Calculated properties

1. OH-terminated monoclinic HfO2(001) (7.6 bridging OH nm⁻²), band of the antisymmetric Hf-O stretch of O bonded to three Hf (the highest in wavenumber of 3 such; one mode per cell) at the reacting site before the step O-H* + (O)2HfCl2* → (O)3HfCl* + HCl (earlier: HfCl4 binds at O-H and loses Cl as HCl, then the grafted group loses Cl as HCl to another O-H; one surface proton had also moved), computational cell 1.1 nm² in area: rev-vdW-DF2 mean length of the stretching bonds 2.002 Å
2. AlRu in Pm-3m, adsorbed H* on the (110) facet, H bound to 1 terrace Ru midway between steps, H–H spacing 10.3 Å parallel to the steps, which run along [1-11] between 10.9 Å terraces on non-reconstructed vicinal (5 4 -1): PBEsol (remark: not checked against measurements; on a coarse k-mesh; may be a saddle) energy above its best site in the terrace's middle 0.47 eV
3. low-cristobalite SiO2(101) (single-silanol coverage: 4.9 nm⁻²), band of the Si-O stretch of OH bonded to Si (the lower in wavenumber of 2 such; one mode per cell) at the reacting site after the step O-SiMe3* + SiH(NMe2)3 → O-SiH(NMe2)2* + SiMe3(NMe2) (earlier: SiMe3(NMe2) binds at O-H and loses NMe2 as HNMe2), computational cell 1.6 nm² in area: r²SCAN+rVV10 (remark: the product may have lower forms) mean length of the stretching bonds 1.631 Å, Cartesian force constant between the bond's two atoms (along the bond) 25.7 eV/Å²
4. reaction Hf(MeCp)2N* + H* → Hf(MeCp)N* + MeCpH* on Hf/N-terminated HfN(100), MeCpH: 1-methylcyclopentadiene: harmonic transition-state theory on RPBE//rev-vdW-DF2 (remark: the saddle is only one stage's, and another may be higher; the barrier may be far too high, as the path may not begin at the reactant's lowest pose; DFT didn't follow the whole path) log10 of the backward rate constant in s⁻¹ (300 °C, per site at unit coverages) 3.1
5. InGaZnO4 with an amorphous structure, Ga atom (bonded to 4 O; 3.54 Å from the defect) at interstitial H (charge +1; as a hydroxyl; nearest metals Ga at 2.3 Å, In at 2.5 Å, Zn at 2.5 Å, In at 2.8 Å and In at 3.4 Å): LAK on r²SCAN geometries (remark: such values missed their lab check; a learned potential made the glass; includes a lasting rearrangement of the glass) quadrupole coupling C_Q of ⁷¹Ga -13.7 MHz
6. cubic Y2O3 in Ia-3, N on O's site next to Si on Y's site, charge +3, C1 symmetry, local vibrational mode: the 4th highest of 5: r2SCAN share of the mode's kinetic energy (on an O 1.66 Å from the defect's Si) 0.35, share of the mode's kinetic energy (on an O 1.65 Å from the defect's Si) 0.29, share of the mode's kinetic energy (on the defect's Si) 0.17, share of the mode's kinetic energy (on an O 1.64 Å from the defect's Si) 0.14, share of the mode's kinetic energy (on the defect's N) 0.03
7. subsurface S interstitial in Rh(110), 1.6 sulfur atoms per nm², in the most stable of the sites lying 2.15 to 4.3 Å under the surface: rev-vdW-DF2 (remark: this method missed its lab check on pure metals; metastable, as a structure with a displaced host atom lies lower) absorption energy (S taken from gaseous H2S minus H2, negative if exothermic) 2.16 eV, energy relative to S on the surface 4.63 eV
8. a-InZnO (In:Zn = 2:1), In atom (bonded to 5 O at 2.02 to 2.22 Å), non-defective cell, melt-quench realization 4: HSE06 on r²SCAN geometries (remark: such values missed their lab check, which had only other elements; a learned potential made the glass) quadrupole coupling C_Q of ¹¹⁵In -225 MHz
9. an O vacancy near the interface of Al2SiO5 on GaN(0001), 2.4 Å into the amorphous Al2SiO5 from interface 1, the Ga face, (0001), of GaN against Al2SiO5, total charge 0, reaction: Si-Si + H2 → Si-H + H-Si: r2SCAN (remark: one path at one site in one model; not checked against measurements) reverse barrier 2.49 eV
10. α-quartz GeO2 in P3121, P incorporated on the Ge sublattice paired with Al incorporated on the Ge sublattice, charge 0, C1 symmetry, local vibrational mode: the 11th highest of 12, in a phonon gap: r2SCAN (remark: its lab check passed, but had no case like this; may lie within the host's longitudinal optical band) isotope shift of the harmonic wavenumber (¹⁸O in place of ¹⁶O at an O 1.73 Å from the defect's Al) -3.8 cm-1
11. bare α-Al2O3(1-102), etch step *OH + *OH → *O + H2O(g) (H2O forming from OH and a neighbouring OH; once the site has reacted with 2 HBr), 1.22 nm² cell: HSE06-D3(BJ)//r²SCAN+rVV10 (remark: the initial surface may have a lower form) calculated gap of the thin slab with its surface states (before the step) 5.42 eV, highest occupied level of the slab (before the step, relative to vacuum) -8.00 eV, lowest unoccupied level of the slab (before the step, relative to vacuum) -2.58 eV
12. interstitial Ni atom in porous organosilicate glass (SiCOH) with two methyls per three Si atoms, total cell charge 0, mean over cells of the lowest-energy site: r2SCAN (remark: not checked against measurements; the glass is a bond-switching model) solution energy (against bulk Ni) 2.94 eV, solution energy (against a free Ni atom) -1.65 eV
13. Ge in Fd-3m, Fe on Ge's site at the Lomer edge dislocation, Burgers vector 1/2⟨110⟩, line along ⟨110⟩, glide plane (001), core structure: 5/7 ring, one defect per 16.1 Å of line: r2SCAN (remark: the crystal between the cell's cores is strongly sheared) distance from Fe to its nearest atom (at the core, charge -2) 2.48 Å, Löwdin charge of Fe (at the core, charge -2) 0.92 e, Hirshfeld moment of Fe (at the core, charge -2) 3.34 μB, distance of its best site from the core's centre (charge -2) 2.8 Å, excess Voronoi volume of its best site in the clean core (charge -2) 22.3 %
14. vaporization of solid CdI2 according to 2 CdI2(s) → Cd2I4(g), layered form in space group P3m1, primitive cell containing 13 formula units: r²SCAN+rVV10//rev-vdW-DF2 (remark: the same calculation in rev-vdW-DF2 missed its lab check on differences between like compounds) static sublimation energy (no vibrations) 218.8 kJ/mol, sublimation enthalpy at 298 K (estimated as the static energy minus 2RT) 213.8 kJ/mol
15. dissociation of adsorbed Si2H6 into adsorbed SiH3SiH2 and adsorbed H on the Si-terminated (011) surface of PtSi (b < a < c setting) precovered with 5.1 F per nm², slab area 1.58 × 10⁻¹⁴ cm² per cell: rev-vdW-DF2 Si-H distance in the transition state (breaking bond) 1.95 Å, magnitude of the transition state's imaginary frequency (rigid slab) 221 cm-1, net Bader charge on the adsorbate in the transition state 0.39 e, zero-point correction to the forward barrier -0.03 eV
16. shorted FeCAP made of (001)-oriented Pca21 Hf0.5Zr0.5O2 and Cr(110) electrodes, 8 cation planes thick, ordered alloy, bcc Cr strained to fit the film, abrupt single-domain model, polarization counted from cubic fluorite, planes counted from the interface that the polarization points away from: r²SCAN+rVV10 (remark: not checked against measurements; the electrode is strained by up to 5.4%) density of states at the Fermi level in cation plane 1 0.10 per eV per cation, density of states at the Fermi level in cation plane 2 0.0066 per eV per cation, density of states at the Fermi level in cation plane 3 0.00029 per eV per cation, density of states at the Fermi level in cation plane 4 2.6e-05 per eV per cation, density of states at the Fermi level in cation plane 5 4.8e-05 per eV per cation, density of states at the Fermi level in cation plane 6 0.00065 per eV per cation